Crystal & Symmetry & Case & Functional & Remark & Result \\
\hline
cubic boron monoarsenide & - & Sb_B, charge-neutral & DFT-HSE06 & rough, as its electronic state depends on the k-points & shortest Sb–As distance around Sb (×4) 2.50 Å \\
zinc-blende GaAs & F-43m & Sb on Ga's site, charge +2 & DFT-HSE06 & from a small supercell, whose images affect the defect strongly & shortest Sb–As distance around Sb (×4) 2.60 Å; longitudinal force constant ΦL(Sb–As) for the 4 As atoms nearest to Sb 6.7 eV/Å² \\